Simulation summary

At the r2SCAN+U level, tetragonal La<sub>2</sub>NiO<sub>4</sub>(100) (#138) shows a surface energy σ of 1.10 J m-2. At the r2SCAN level, monoclinic Ba<sub>2</sub>SiSe<sub>4</sub>(001) (#11) shows a surface energy σ of 0.36 J m-2. According to r2SCAN, monoclinic MgZn<sub>2</sub>Te<sub>3</sub> (#9) has a rigidity modulus of 20 GPa and an elastic modulus (E) of 52 GPa. At the HSE06 level, Ba8Sr8Ca7ZnMo8O48 (F-43m) shows a theoretical E<sub>g</sub>^SOC of 3.40 eV. At the r2SCAN level, the (10-10) surface of V5Si3B (P63/mcm) shows a surface energy σ of 2.57 J m-2. According to r2SCAN+rVV10, wolframite-type ScTaO<sub>4</sub> has a total magnetic moment per atom of 0.00 Bohr magnetons per atom. According to r2SCAN, P2-NaCoO<sub>2</sub> has a K<sub>0</sub> of 159 GPa. At the r2SCAN level, the (010) surface of MgZn3O4 (Pmn21) (remark: on (010), next to O and Zn) shows a r²SCAN co-adsorption energy of adjacent H<sub>2</sub> fragments of -0.74 eV. At the r2SCAN level, the (11-20) surface of MgZrO3 (R3c) shows an electron affinity at the semilocal level of 2.11 eV and a VBM depth below vacuum (semi-local functional) of 7.42 eV. According to r2SCAN, orthorhombic ThCu<sub>3</sub> (#63) has a ρ of 10.35 g/cm^3, a decomposition energy (negative if stable) of 10 meV per atom, a cohesive energy E<sub>c</sub> of 4.56 eV/atom and a total density of states (TDOS) at E<sub>F</sub> of 0.57 per eV per atom. At the r2SCAN+rVV10 level, HgCo(SeCN)4 (I-4) shows a ρ of 3.96 g/cm^3, a decomposition energy (negative if stable) of 383 meV per atom and a cohesive energy E<sub>c</sub> of 4.50 eV/atom. At the r2SCAN level, hexagonal ScMgNi (#189) shows a ρ of 4.04 g/cm^3, a decomposition energy (negative if stable) of 89 meV per atom, a cohesive energy E<sub>c</sub> of 3.69 eV/atom and a total density of states (TDOS) at E<sub>F</sub> of 0.83 per eV per atom.